DFT results

1. Ga3InSb4 in #156: GGA-PBEsol formation enthalpy -0.08 eV per atom
2. TlK2AsCl6 in #146, +1.6% (11-20) biaxial strain: LDA (remark: doubtful: the cells may differ in a second way, such as a distortion that only some of them made, so their differences needn't come from the stated change) calculated E_gap 2.36 eV
3. GaCoFeHf in #216: r²SCAN (remark: without LO-TO splitting) highest-frequency Γ mode without LO–TO splitting 260 cm^-1
4. VCu3S2Te2 in #35: r²SCAN cell length a 7.799 Å, lattice parameter b 8.202 Å, length of lattice vector c 5.620 Å, calculated density 5.182 g/cm³, nearest-neighbor distance averaged over all atoms 2.323 Å